Simulation summary

With LAK on r2SCAN geometries, we obtain for an O atom (bonded to 2 In and 1 Ga; 3.88 Å from the defect) at interstitial H (charge -1; as a hydroxyl; nearest metals Ga at 2.3 Å, Ga at 2.5 Å, Zn at 2.8 Å, In at 2.9 Å and In at 3.0 Å) in non-crystalline InGaZnO4 (remark: such values missed their lab check; a learned potential made the glass; it may ionize in a larger cell; metals trap two of the electrons, and in HSE06 such forms are almost never as stable as charge +1; includes a lasting rearrangement of the glass) a ¹⁷O C_Q of 4.92 MHz.